First-principles data

Crystal, Case, Theory, Remark, Minimum Co-Al distance [Å], Minimum Co-Cu distance [Å], Bader charge of the Co solute [e], Additional expansion perpendicular to the boundary plane vs. the clean boundary [Å]
Co on the Al site at the (101)[010] symmetric tilt grain boundary of θ-CuAl₂, boundary loaded with 4.34 solute atoms per nm², r2SCAN, a lower structure of the clean boundary exists, 2.38, 2.47, -1.97, -0.03